Calculated properties

- In-Ga-O in the amorphous phase (In:Ga at. ratio 1:5), Ga atom (bonded to 4 O; 2.49 Å from the defect) at an O vacancy holding one H (charge -1; as H on metal; the missing O was bonded to 1 In and 2 Ga; nearest metals Ga at 1.7 Å, In at 1.8 Å, Ga at 2.2 Å, Ga at 3.2 Å and Ga at 3.3 Å): r2SCAN meta-GGA (remark: not checked against measurements; a learned potential made the glass; metals trap two of the electrons, and in HSE06 such forms are almost never as stable as charge +1; without the cell's charged background, about 0.2 eV higher per unit of positive charge; with the core hole its sign may differ) initial-state Ga 1s binding-energy shift (relative to its element's mean in the defect-free film) -0.19 eV, initial-state Ga 1s binding-energy shift (relative to the same atom without the defect) -0.01 eV
- In-Ga-O in the amorphous phase (In:Ga at. ratio 1:2), Ga atom (bonded to 4 O; 3.72 Å from the defect) at interstitial H (charge +1; as a hydroxyl; nearest metals Ga at 2.6 Å, Ga at 2.6 Å, Ga at 2.7 Å, Ga at 3.1 Å and In at 3.3 Å): r2SCAN meta-GGA (remark: not checked against measurements; a learned potential made the glass; includes a lasting rearrangement of the glass; without the cell's charged background, about 0.2 eV higher per unit of positive charge; with the core hole its sign may differ) initial-state Ga 1s binding-energy shift (relative to its element's mean in the defect-free film) 0.04 eV, initial-state Ga 1s binding-energy shift (relative to the same atom without the defect) 0.30 eV